{"formula": "tetragonal (P42/nmc) Hf0.5Zr0.5O2 with Zn on 6.25% of the cation sites and W on 6.25% of the cation sites", "case": "stress-free, one quasi-random Hf14Zr14Zn2W2O64 cell", "xc": "r²SCAN+rVV10", "remark": "the tetragonal cell is distorted, and is tetragonal only on average; the cell is held, and may deform if free", "Z*(Zn), mean [e]": 2.46, "Z*(Hf), mean [e]": 5.30, "Z*(Zr), mean [e]": 5.37, "Z*(W), mean [e]": 6.75, "Z*(O), mean [e]": -2.62}